crystal & space group & theory & remark & alloy formation enthalpy from the Cmm2 parent compounds TaNbW$_{2}$O$_{8}$ and TaNbW$_{2}$S$_{8}$ [meV/atom] \\
\hline
W$_{2}$NbTaS$_{7}$O & No. 8 & GGA-PBE & doubtful: the cell and its end members may not have kept one structure & 49.95 \\